First-principles data

compound	symmetry	system	functional	remark	result
SrCu3O4 (strontium copper oxide)	Pm-3n, #223	gallium at the copper position, 1/12 substitution	HSE06	-	D(E) averaged from about 0.4 eV below to about 0.4 eV above EF 0.276 states/eV per atom
Ti2N2O	Cmc21	-	HSE06	-	calculated smallest direct gap 3.347 eV
V2CrGaO6 (vanadium chromium gallium oxide)	R3, #146	-	HSE06	doubtful	calculated widest DOS gap near the Fermi level EF 2.547 eV
Ca7Mg2N6 (calcium magnesium nitride)	C2/m, #12	oxygen at the nitrogen position (5-fold site), 1/12 substitution	HSE06	-	calculated widest DOS gap near the Fermi level EF 1.239 eV; calculated HOMO-LUMO gap 0.338 eV; net spin magnetisation per cell 1 Bohr magnetons; maximum local spin moment 0.041 Bohr magnetons
(010)-oriented intermetallic TiTaMo4 surface	Cmmm, #65	film thickness 14.3 Å	PBEsol	-	D(E) averaged from about 0.2 eV below to about 0.2 eV above EF 1.167 states/eV per atom
Ca3Al2O6 (tricalcium aluminate)	I4/mmm, #139	(101) surface, film thickness 10.8 Å	HISS	doubtful: it includes the strain energy of another functional's geometry	surface energy 1.03 J m-2
intermetallic LaAg2Al2	P4/nmm, #129	neutral aluminum vacancy (5-fold site), supercell size: 40 atoms	vdW-DF	-	D(E) averaged from about 0.4 eV below to about 0.4 eV above EF 0.634 states/eV per atom
half-Heusler HfPtPb	F-43m	-	HISS	-	calculated smallest direct gap 1.579 eV; directionally averaged hole effective mass (harmonic mean) 0.247 mₑ